## orthorhombic NbTa₂AsSb₂ [#38]
HSE06 results
formation energy: -0.33 eV per atom

## tetragonal TaRh₂Ga intermetallic [#139], in the HfRh₂Ga lattice
r²SCAN results
mean distance to the nearest neighbour: 2.721 Å
mean distance from the Ta site to its 12 nearest neighbours: 2.806 Å

## tetragonal SrCdAgSn₂ intermetallic [#119]
PET-OMat-S (machine-learned potential) results
formation energy: -0.37 eV per atom

## orthorhombic Ti₃Ru intermetallic [#63]
r²SCAN results
formation energy: -0.40 eV per atom

## rhombohedral V₃Co₄Zn intermetallic [#166], in the Ti₃Co₄Zn lattice
r²SCAN results
lowest optical phonon at the zone centre (negative if imaginary): 82.93 cm⁻¹

## orthorhombic Ta₂TiMo₉ intermetallic [#71]
r2SCAN+SOC results
density of states within about 0.4 eV of the Fermi level: 0.562 states/eV per atom
energy of mixing from TaMo3 and TiMo3 in the Fm-3m structure: -3.333 meV/atom

## trigonal SnSb₄Se₇ [#164]
r2SCAN+rVV10 results
volume: 27.1 Å³ per atom

## triclinic Ba₄SiGe₃O₁₂ [#1]
MACE-MPA-0 (machine-learned potential) results
volume: 17.5 Å³ per atom